We ran DFT (PBEsol) on NiZnAl2 (space group P42/mnm) and found that its atomic volume is 14.8 Å³ per atom. When CaCdHf2O6 (space group #148) is calculated with DFT (r2SCAN), the atomic volume is 13.3 Å³ per atom. We ran DFT (r2SCAN) on MnV3N4 (space group #221) and found that its atomic volume is 9.0 Å³ per atom. We ran DFT (r2SCAN) on CsK2LuNb2O8 (space group #147) and found that its atomic volume is 18.0 Å³ per atom.